GGA-PBEsol run on HgCdSe₂ in Cm, (001) biaxial strain, ε = +1.5% (remark: without LO-TO splitting) finished: highest-frequency Γ mode without LO–TO splitting = 178 cm-1
rVV10 run on Lu₂S₂BrI in Pmm2 finished: volume per atom = 30.2 Å³ per atom
GGA-PBEsol run on Ga2AlBP4 in Amm2, -4.5% uniaxial strain along [010] finished: volume per atom = 17.5 Å³ per atom
GGA-PBEsol run on BeCN₂ in I4̄m2, +4.5% biaxial (001) strain at constant perpendicular cell length finished: total energy per atom referenced to zero strain = 21.93 meV per atom, avg. in-plane stress (+ = tension) = 8.108 GPa